crystal; space group; system; theory; remark; result
WC; P-6m2, No. 187; WC-type phase, stretched in the [0001] direction under uniaxial stress conditions; r²SCAN; past the first instability in r2SCAN; "strain perpendicular to both the pulling direction and [2-1-10] at 30% axial extension -4.3 %; strain perpendicular to both the pulling direction and [2-1-10] at 32.5% axial extension -4.7 %; strain perpendicular to both the pulling direction and [2-1-10] at 35% axial extension -5.1 %"
ZnS; F-43m; in tension along [100], other stresses relaxed; r²SCAN; past the first instability in r2SCAN; "strain perpendicular to both the pulling direction and [010] at 32.5% axial extension -7.4 %; strain perpendicular to both the pulling direction and [010] at 35% axial extension -7.6 %; strain perpendicular to both the pulling direction and [010] at 37.5% axial extension -7.8 %; strain perpendicular to both the pulling direction and [010] at 40% axial extension -7.9 %; strain perpendicular to both the pulling direction and [010] at 42.5% axial extension -8.0 %; strain perpendicular to both the pulling direction and [010] at 45% axial extension -8.1 %"
CuZn; Pm-3m, No. 221; under uniaxial tension along [100], all other stress components relaxed; r²SCAN; -; [010] lateral strain at a longitudinal tensile strain of 7.5% -3.5 %
ZrN; Fm-3m, No. 225; constant hydrostatic P = 4 GPa, tension ∥ [111], other σij relaxed, σ and ε referenced to the state under P alone; r²SCAN; past the first instability in r2SCAN; "strain perpendicular to both the pulling direction and [1-10] at 37.5% axial extension -4.7 %; strain perpendicular to both the pulling direction and [1-10] at 40% axial extension -4.7 %; strain perpendicular to both the pulling direction and [1-10] at 42.5% axial extension -4.9 %; strain perpendicular to both the pulling direction and [1-10] at 45% axial extension -5.0 %; strain perpendicular to both the pulling direction and [1-10] at 47.5% axial extension -5.5 %"
BaF2; Fm-3m, No. 225; fluorite lattice, pulled along [110], free to deform laterally and in shear; r²SCAN; past the first instability in r2SCAN; strain perpendicular to both the pulling direction and [001] at 32.5% axial extension -5.8 %
W; Im-3m, No. 229; ordered alloy with Ir on 1 of 16 W sites, neutral W15Ir supercell, space group Pm-3m, uniaxial tension along [100], transverse stresses relaxed; r²SCAN; -; "strain perpendicular to both the pulling direction and [010] at 1% axial extension -0.3 %; strain perpendicular to both the pulling direction and [010] at 2.5% axial extension -0.7 %; strain perpendicular to both the pulling direction and [010] at 5% axial extension -1.4 %; strain perpendicular to both the pulling direction and [010] at 7.5% axial extension -2.2 %; strain perpendicular to both the pulling direction and [010] at 10% axial extension -3.0 %; strain perpendicular to both the pulling direction and [010] at 12.5% axial extension -3.9 %"
GaSb; F-43m, No. 216; under uniaxial tension along [211], all other stress components relaxed; r²SCAN; -; "strain perpendicular to both the pulling direction and [01-1] at 1% axial extension -0.2 %; strain perpendicular to both the pulling direction and [01-1] at 2.5% axial extension -0.4 %; strain perpendicular to both the pulling direction and [01-1] at 5% axial extension -0.8 %; strain perpendicular to both the pulling direction and [01-1] at 7.5% axial extension -1.3 %; strain perpendicular to both the pulling direction and [01-1] at 10% axial extension -1.8 %; strain perpendicular to both the pulling direction and [01-1] at 12.5% axial extension -2.2 %"
VN; Fm-3m, No. 225; under uniaxial tension along [110], all other stress components relaxed; r²SCAN; in r2SCAN the structure is unstable, or nearly so, even before it's strained; "strain perpendicular to both the pulling direction and [001] at 45% axial extension -6.3 %; strain perpendicular to both the pulling direction and [001] at 47.5% axial extension -6.1 %"
GaAs; F-43m, No. 216; ordered alloy with Se on 1 of 8 As sites, Ga8As7Se (F-43m), uncharged cell, stretched in the [111] direction with all other strains free to relax; r²SCAN; -; "strain perpendicular to both the pulling direction and [1-10] at 1% axial extension -0.3 %; strain perpendicular to both the pulling direction and [1-10] at 2.5% axial extension -0.6 %; strain perpendicular to both the pulling direction and [1-10] at 5% axial extension -1.1 %; strain perpendicular to both the pulling direction and [1-10] at 7.5% axial extension -1.5 %; strain perpendicular to both the pulling direction and [1-10] at 10% axial extension -1.8 %; strain perpendicular to both the pulling direction and [1-10] at 12.5% axial extension -2.0 %"
TaC; Fm-3m; in tension along [111], other stresses relaxed; r²SCAN; past the first instability in r2SCAN; "[1-10] lateral strain at a longitudinal tensile strain of 27.5% -4.9 %; [1-10] lateral strain at a longitudinal tensile strain of 30% -5.5 %; [1-10] lateral strain at a longitudinal tensile strain of 32.5% -6.1 %; [1-10] lateral strain at a longitudinal tensile strain of 35% -6.8 %; [1-10] lateral strain at a longitudinal tensile strain of 37.5% -7.3 %; [1-10] lateral strain at a longitudinal tensile strain of 40% -7.9 %"